Computed values

| Formula | Space group | Method | Result |
|---|---|---|---|
| Tl2NpCl4F2 | C2/m | r2SCAN+rVV10 | saturation magnetization 0.16 T |
| Ca2RuAl3 | R-3m | r2SCAN | imaginary part of the interband dielectric function at 3 eV 9.8; imaginary part of the interband dielectric function at 5 eV 7.1 |
| NiPt3O8 | R-3m | HSE06 | calculated band gap Eg 1.89 eV |
| MnTi2S6 | P-3m1 | r2SCAN+rVV10 | mean Bader atomic volume of manganese 9.0 Å3; mean Bader atomic volume of titanium 8.6 Å3; mean Bader atomic volume of sulfur 24.0 Å3 |
| NaFe2O3 | P2_1/m | HSE06 | calculated minimum direct energy gap 2.44 eV |
| FeNiPt4 | Cmmm | r2SCAN | saturation magnetization 0.79 T; P(EF) -33 % |
| C20H25NO5 | P1 | r2SCAN+rVV10 | heat of formation -0.19 eV atom⁻¹ |
| NiRhIr2 | Pmm2 | r2SCAN | incompressibility 303 GPa |
| Zn3(PO4)2 | P-1 | r2SCAN shifted to the HSE06 gap | long-wavelength refractive index 1.70; high-frequency dielectric constant 2.90; index of refraction at 589 nm 1.72; birefringence in the long-wavelength limit 0.040; optical anisotropy Δn (589 nm) 0.041; Abbe number 68 |
| MgPt(BO3)2 | R-3 | r2SCAN | shear modulus of elasticity 91.6 GPa; modulus of elasticity 232 GPa; Poisson's ratio ν 0.27; crystal density 6.07 g/cm3; bulk modulus of elasticity 157 GPa; universal anisotropy 1.0 |
| C6H11N2O4P | C222_1 | r2SCAN+rVV10 | calculated minimum direct energy gap 5.14 eV |
| KCeSiS4 | P21/m | r2SCAN+rVV10 | K 3p electron count per atom (filled states) 6.0; centre of gravity of the occupied K 3p states with respect to the top of the valence band -14.19 eV; Ce 5d electron count per atom (filled states) 1.7; Ce 4f electron count per atom (filled states) 1.2; centre of gravity of the occupied Ce 4f states with respect to the top of the valence band -0.34 eV; Si 3p electron count per atom (filled states) 2.2 |
| YMgNi2Ge2 | P-3m1 | r2SCAN | wavelength of the reflectance dip 420 nm; R_min at the reflectivity dip 34 % |
| YbRu2P2 | I4/mmm | r2SCAN | electric field gradient Vzz at Ru 1.36 ×10²¹ V/m²; (Vxx − Vyy)/Vzz at the Ru site 0.00; Ru quadrupolar coupling constant CQ (absolute value) 15.1 MHz; highest nuclear quadrupole resonance frequency of ruthenium 4.53 MHz; electric field gradient Vzz at P 3.95 ×10²¹ V/m²; (Vxx − Vyy)/Vzz at the P site 0.00 |
| C6H2Br2N2O | P2_12_12_1 | r2SCAN+rVV10 | N 2p electron count per atom (filled states) 3.1; centre of gravity of the occupied N 2p states with respect to the top of the valence band -4.20 eV; Br 4p electron count per atom (filled states) 4.9; centre of gravity of the occupied Br 4p states with respect to the top of the valence band -2.28 eV |
| Cs2RuTe3O12 | R-3m | r2SCAN | heat of formation -1.33 eV atom⁻¹ |